{"compound": "amorphous SiO2 with 4.1 OH per nm²", "system": "MoCl5 adsorbed on a full inhibitor layer of (dimethylamino)dimethyl(octyl)silane (bound by SiMe2(nOct)(NMe2) + H* → SiC10H23* + C2H7N; 2.8 per nm²), less one molecule per cell,, 1.45 nm² cell", "method": "rev-vdW-DF2//r2SCAN+rVV10", "remark": "not checked against measurements; a better pose may have been missed; one patch of a glass that a learned potential made; the reference layer relaxed to a lower form; the slab has a lower form", "adsorption energy for molecular (undissociated) adsorption, negative if favorable [eV]": -0.61}
{"compound": "clean TiN(100)", "system": "Mo(CO)6 adsorbed on a full inhibitor layer of trimethoxy(propyl)silane (bound by Si(nPr)(OMe)3 → SiC5H13O2* + CH3O*; 1.7 per nm²), lateral cell area: 1.78 nm²", "method": "optB88-vdW//r2SCAN+rVV10", "remark": "not checked against measurements", "adsorption energy for molecular (undissociated) adsorption, negative if favorable [eV]": -0.70}
{"compound": "wurtzite CoO(0001) with 5.7 bridging OH per nm² (a model of cobalt's native oxide)", "system": "bis(ethylcyclopentadienyl)ruthenium adsorbed on a full inhibitor layer of 3-hexyne (bound by hexyne + H* → C6H11*; 2.8 per nm²), less one molecule per cell,, 1.40 nm² cell", "method": "r2SCAN+rVV10", "remark": "not checked against measurements", "adsorption energy for molecular (undissociated) adsorption, negative if favorable [eV]": -0.93}
{"compound": "amorphous WO3 with 4.1 OH per nm² (a model of tungsten's native oxide), carrying the product of O-H* + Ru(C6H6)(chd) → O-Ru(C6H6)(chd·H)*", "system": "H2 adsorbed, 1.46 nm² cell", "method": "r2SCAN+rVV10", "remark": "not checked against measurements; one patch of a glass that a learned potential made", "adsorption energy for molecular (undissociated) adsorption, negative if favorable [eV]": -0.09}
{"compound": "amorphous HfO2 with 6.7 OH/nm² after O-H* + Ru(dmpd)2 → O-Ru(dmpd)* + Hdmpd", "system": "H2 adsorbed, lateral cell area: 1.19 nm²", "method": "optB88-vdW//r2SCAN+rVV10", "remark": "not checked against measurements; one patch of a glass that a learned potential made; the precursor's own reaction is doubtful", "adsorption energy for molecular (undissociated) adsorption, negative if favorable [eV]": -0.29}
{"compound": "Si(100)-(2×1), with one H on each dimer atom, carrying the product of MoOF4 → MoOF4* (with new covalent bonds, with further changes of bonds)", "system": "H2 adsorbed, lateral cell area: 1.18 nm²", "method": "optB88-vdW//r2SCAN+rVV10", "remark": "not checked against measurements; the precursor's own reaction is doubtful", "adsorption energy for molecular (undissociated) adsorption, negative if favorable [eV]": -0.07}
{"compound": "bare Cu(111)", "system": "HfCl4 adsorbed on a full inhibitor layer of butanoic acid (bound by nPrCOOH → C4H7O2* + ½ H2; 6.1 per nm²), 1.48 nm² cell", "method": "r2SCAN+rVV10", "remark": "not checked against measurements", "adsorption energy for molecular (undissociated) adsorption, negative if favorable [eV]": -0.36}
{"compound": "amorphous-like RuO2 layer on Ru(0001) with 3.8 surface OH per nm² (modelling Ru's native oxide)", "system": "bis(ethylcyclopentadienyl)ruthenium adsorbed on a full inhibitor layer of butanethiol (bound by BuSH + OH* → C4H9S* + H2O; 3.8 per nm²), less one molecule per cell,, lateral cell area: 1.57 nm²", "method": "rev-vdW-DF2//r2SCAN+rVV10", "remark": "not checked against measurements; its electronic state is in doubt; one patch of a glass that a learned potential made; the reference layer relaxed to a lower form", "adsorption energy for molecular (undissociated) adsorption, negative if favorable [eV]": -0.82}
{"compound": "clean p(2×2)-reconstructed Si0.5Ge0.5(100) surface with asymmetric dimers", "system": "Si3H8 adsorbed, lateral cell area: 1.22 nm²", "method": "r2SCAN+rVV10", "remark": "not checked against measurements; one random arrangement of the alloy", "adsorption energy for molecular (undissociated) adsorption, negative if favorable [eV]": -0.77}
{"compound": "β-phase Si3N4 (0001) facet with areal densities [Cl] = 6.0 nm⁻² and [NH] = 6.0 nm⁻²", "system": "HfCl4 adsorbed, lateral cell area: 1.50 nm²", "method": "rev-vdW-DF2//r2SCAN+rVV10", "remark": "not checked against measurements", "adsorption energy for molecular (undissociated) adsorption, negative if favorable [eV]": -0.29}
{"compound": "bare Ru(0001) slab", "system": "bis(cyclopentadienyl)dimethylhafnium adsorbed on a full inhibitor layer of 3-hexyne (bound by hexyne → C6H9* + ½ H2; 3.2 per nm²), lateral cell area: 1.57 nm²", "method": "r2SCAN+rVV10", "remark": "not checked against measurements", "adsorption energy for molecular (undissociated) adsorption, negative if favorable [eV]": -0.68}
{"compound": "(2×1)-O/Mo(110) with 1/2 ML of O at 3-fold sites", "system": "MoOCl4 adsorbed, lateral cell area: 1.12 nm²", "method": "RPBE//r2SCAN+rVV10", "remark": "not checked against measurements; a lower, reacted state exists; a structure isn't fully relaxed; includes a rearrangement of the surface", "adsorption energy for molecular (undissociated) adsorption, negative if favorable [eV]": 0.01}
{"compound": "bare Ir(111) slab", "system": "MoCl5 adsorbed on a full inhibitor layer of (dimethylamino)trimethylsilane (bound by SiMe3(NMe2) → SiC5H14N* + ½ H2; 1.9 per nm²), less one molecule per cell,, lateral cell area: 1.59 nm²", "method": "r2SCAN+rVV10", "remark": "not checked against measurements", "adsorption energy for molecular (undissociated) adsorption, negative if favorable [eV]": -4.37}
{"compound": "GaN(0001) with every outermost Ga atom capped, 75% by OH and 25% by H2O", "system": "MoF6 adsorbed, lateral cell area: 1.05 nm²", "method": "HSE06-D3(BJ)//r2SCAN+rVV10", "remark": "not checked against measurements; includes a surface proton's move; the polar slab has an unscreened field; the slab has a lower form", "adsorption energy for molecular (undissociated) adsorption, negative if favorable [eV]": -1.67}
{"compound": "bare Co(0001) slab", "system": "HfCl4 adsorbed on a full inhibitor layer of trimethoxy(propyl)silane (bound by Si(nPr)(OMe)3 → SiC6H15O3* + ½ H2; 1.4 per nm²), less one molecule per cell,, lateral cell area: 1.47 nm²", "method": "optB88-vdW//r2SCAN+rVV10", "remark": "not checked against measurements; the inhibitors move aside, over an unknown barrier", "adsorption energy for molecular (undissociated) adsorption, negative if favorable [eV]": -2.20}
{"compound": "bare W(110)", "system": "(cyclopentadienyl)trimethoxohafnium adsorbed on a full inhibitor layer of butanethiol (bound by BuSH → C4H9S* + ½ H2; 6.1 per nm²), less one molecule per cell,, 1.48 nm² cell", "method": "optB88-vdW//r2SCAN+rVV10", "remark": "not checked against measurements; the reference layer relaxed to a lower form", "adsorption energy for molecular (undissociated) adsorption, negative if favorable [eV]": -0.96}
{"compound": "bare C54-TiSi2(001)", "system": "H2O adsorbed on a full inhibitor layer of butanal (bound by butanal → C4H7O* + H*; 3.8 per nm²), 1.57 nm² cell", "method": "r2SCAN+rVV10", "remark": "this method missed its lab check on layers' densities and losses; the slab has a lower form", "adsorption energy for molecular (undissociated) adsorption, negative if favorable [eV]": -0.51}
{"compound": "amorphous TiO2 with adsorbed O-MoH(C5H5)2* (OH density 4.1 per nm²) from the reaction of molybdenocene dihydride with O-H* that releases H2", "system": "H2 adsorbed, lateral cell area: 1.46 nm²", "method": "HSE06-D3(BJ)//r2SCAN+rVV10", "remark": "not checked against measurements; one patch of a glass that a learned potential made", "adsorption energy for molecular (undissociated) adsorption, negative if favorable [eV]": -0.11}
{"compound": "amorphous MoO3 slab with a surface OH density of 4.1 per nm², modeling the native oxide on molybdenum", "system": "HfCl4 adsorbed on a full inhibitor layer of pyridine (bound by pyridine → C5H4N* + H*; 2.0 per nm²), less one molecule per cell,, lateral cell area: 1.46 nm²", "method": "HSE06-D3(BJ)//r2SCAN+rVV10", "remark": "not checked against measurements; a better pose may have been missed; one patch of a glass that a learned potential made", "adsorption energy for molecular (undissociated) adsorption, negative if favorable [eV]": -1.68}